Calculated properties

| formula | case | functional | remark | result |
|---|---|---|---|---|
| α-cristobalite SiO2(101) with 4.9 single silanols per nm² | etch step (*NH)3SiF + HF(g) + H2O(g) → (*NH)2SiF2 + *NH2 + H2O(g) (HF breaking the Si-N back bond, with H2O as the proton's relay; NH in place of three of the site's O neighbours), 1.63 nm² cell | HSE06-D3(BJ)//r²SCAN+rVV10 | r2SCAN+rVV10 missed its lab check on barriers; a lower path may exist | activation energy from the adsorbed state 1.33 eV; saddle-point energy relative to the separated reactants 0.10 eV; reverse barrier height referenced to an intermediate 1.18 eV |
| clean Ge(111)-(2×2) adatom reconstruction | reaction B2H6(g) → BH3* + BH3(g) (dissociative adsorption; one BH3 stays on the Ge rest atom) at an adatom and the nearest rest atom (bare Ge and bare Ge), slab model with a 1.66 nm² lateral cell | HSE06-D3(BJ)//r²SCAN+rVV10 | r2SCAN+rVV10 missed its lab check on barriers; the products lie above the transition state; the saddle covers only part of the step | activation energy from the adsorbed state 0.35 eV; ΔE_TS with reactants at infinite separation as reference -0.02 eV; effective energy barrier including the desorption step (largest climb from any state to any later state) 1.25 eV |
| a-Si3N4 (F: 4.3 nm⁻², NH: 4.3 nm⁻²) | reaction F* + aniline → NHPh* + HF, 1.16 nm² of surface per supercell | ωB97M-V//r²SCAN+rVV10 | r2SCAN+rVV10 missed its lab check on barriers; its edge-sharing tetrahedra may be unusually reactive; one patch of a glass that a learned potential made; the slab has a lower form | activation barrier from the adsorbed state 1.54 eV; ΔE‡ relative to the separated reactants 0.57 eV |
| otherwise H-terminated InN(0001) | reaction Al(CH3)3(g) + NH2* → NH(Al(CH3)2)* + CH4(g) (exchange with a surface group; the two bonds swap partners) at a surface In atom, 0.75 ML H coverage, H on an adjacent In, 1.30 nm² surface cell | RPBE//r²SCAN+rVV10 | not checked against measurements; other bonds change too; the surface rearranged as it relaxed | barrier height with respect to the start of the path 1.72 eV; ΔE_TS with reactants at infinite separation as reference 0.79 eV; E_b,rev referenced to the adsorbed products 1.28 eV |
| clean TiN(100) | reaction benzaldehyde → C7H5O* + H* (by C-H scission, on the surface's metal atoms), 1.16 nm² of surface per supercell | RPBE//r²SCAN+rVV10 | r2SCAN+rVV10 missed its lab check on barriers | activation barrier from the adsorbed state 1.62 eV; ΔE‡ relative to the separated reactants 1.51 eV |
| clean Mo(110) | reaction Hf(NEtMe)4 → C12H31HfN4* + H* (by C-H scission; Hf(NEtMe)4 = tetrakis(ethylmethylamido)hafnium), 1.12 nm² of surface per supercell | RPBE//r²SCAN+rVV10 | r2SCAN+rVV10 missed its lab check on barriers; crowded by its periodic images | activation barrier from the adsorbed state 0.55 eV; ΔE‡ relative to the separated reactants 0.92 eV |
| Cu2O(100) with 5.6 bridging OH per nm² (a model of copper's native oxide) | reaction RuCp2 → Ru(C5H5)* + C5H5* (RuCp2 = bis(cyclopentadienyl)ruthenium), 1.43 nm² cell | r²SCAN+rVV10 | this method missed its lab check on barriers | activation barrier from the adsorbed state 2.68 eV; ΔE‡ relative to the separated reactants 1.78 eV |
| a-HfO2 slab with 6.7 surface OH per nm² | reaction iPrOH → OiPr* + H* (by O-H scission; iPrOH = isopropanol), 1.19 nm² of surface per supercell | ωB97M-V//r²SCAN+rVV10 | r2SCAN+rVV10 missed its lab check on barriers; one patch of a glass that a learned potential made | activation barrier from the adsorbed state 0.72 eV; ΔE‡ relative to the separated reactants -0.60 eV |
| clean MgO(100) surface | etch step *OH + *OH → *O + H2O(g) (H2O forming from OH and a neighbouring OH; once the site has reacted with 2 HCl), simulation box with 1.41 nm² in-plane area | RPBE//r²SCAN+rVV10 | not checked against measurements; a higher saddle may lie on the way; the initial surface may have a lower form; the saddle covers only a later part of the step | ΔE‡ 1.88 eV |
| otherwise clean Si(001)-2×1 | reaction Br* + H* → HBr(g) (recombinative desorption) at the two atoms of one dimer (Si-Br and Si-H), 2.36 nm² cell | RPBE//r²SCAN+rVV10 | r2SCAN+rVV10 missed its lab check on barriers; a lower path may exist; no saddle was found | barrier height 2.36 eV |
| hydroxylated α-Al2O3 substrate, (0001) face, bridging OH site density 15.3 nm⁻² | reaction O-H* + WF6 → O-WF5* + HF (first ligand exchange), slab model with a 1.37 nm² lateral cell | HSE06-D3(BJ)//r²SCAN+rVV10 | r2SCAN+rVV10 missed its lab check on barriers | forward barrier from an intermediate state 0.35 eV; ΔE_TS with reactants at infinite separation as reference -0.62 eV; E_b,rev from an intermediate state 0.78 eV; effective energy barrier including the desorption step (largest climb from any state to any later state) 0.68 eV |
| clean Pt(111) | reaction RuCp2 → Ru(C5H5)* + C5H5* (dissociative adsorption), slab model with a 1.07 nm² lateral cell | r²SCAN+rVV10 | this method missed its lab check on barriers; a higher saddle may lie on the way; its electronic state is in doubt; the saddle covers only a later part of the step | barrier height with respect to the start of the path 0.39 eV; ΔE_TS with reactants at infinite separation as reference -1.71 eV; reverse activation barrier E_a(rev) 0.96 eV; E_a,overall (largest energy increase from any state to a later one) 0.39 eV |
| stepped 4H-SiC(0001) surface with bilayer steps, H-terminated except at the reaction site | reaction PH2* → PH* + H* (decomposition of an adsorbed fragment; the group's H moves to a surface C atom that is two bonds from its site) at two neighbouring atoms of a step's edge (C-PH2 and bare C), slab model with a 2.62 nm² lateral cell | r²SCAN+rVV10 | this method missed its lab check on barriers | barrier height with respect to the start of the path 0.56 eV; reverse activation barrier E_a(rev) 1.56 eV |
| bare NiAl(110) | reaction H2 → H* + H*, 0.92 nm² cell | optB88-vdW//r²SCAN+rVV10 | r2SCAN+rVV10 missed its lab check on barriers | activation barrier from the adsorbed state 0.14 eV; ΔE‡ relative to the separated reactants 0.31 eV |
| chlorine-covered silicon (001) 2×1 surface | reaction SiCl2(g) + Cl* → SiCl3* (insertion in a surface bond) at a surface Ge atom next to Si, slab model with a 2.36 nm² lateral cell | RPBE//r²SCAN+rVV10 | not checked against measurements | activation energy from the adsorbed state 0.66 eV; ΔE_TS with reactants at infinite separation as reference 0.80 eV; reverse activation barrier E_a(rev) 1.45 eV; E_a,overall (largest energy increase from any state to a later one) 0.80 eV |
| pristine anatase TiO2(001) | etch step CH3F(g) → CH3 (on 1 O) + F (on 1 Ti) (CH3F breaking its C-F bond), periodic surface cell, 1.28 nm² in area | r²SCAN+rVV10 | not checked against measurements; a higher saddle may lie on the way; the saddle covers only a later part of the step | activation energy from the adsorbed state 1.24 eV; saddle-point energy relative to the separated reactants 0.53 eV |